Computed values

Compound, Symmetry, Case, Theory, Result
GeO2, P3121, "Ti migration by the interstitial mechanism, α-quartz, charge +4", DFT-HSE06, migration barrier along [0 0 1] 1.18 eV
galena (PbS), -, "Pb interstitial migration, ion charge: 2, path: the easiest", r2SCAN+rVV10 on a learned potential's paths, migration energy ΔEm 0.84 eV